Simulation summary

[r²SCAN] AuNi3Sn2 (P3m1, No. 156) (remark: doubtful): E − E(P6/mmm order, 67% unlike pairs) = -19.03 meV per atom